Computed values

cubic BAs (space group No. 216), Cl interstitial, net charge +1 e by r²SCAN (remark: rough, as an atom is too loosely held to be harmonic) → bond-stretching force constant k between Cl and its nearest B neighbor 15.4 eV/Å², bond-stretching force constant k between Cl and its nearest As neighbor 17.1 eV/Å², k_stretch(Cl–B) for the 2nd closest B atom to Cl 3.6 eV/Å², k_stretch(Cl–As) for the 2nd closest As atom to Cl 6.5 eV/Å²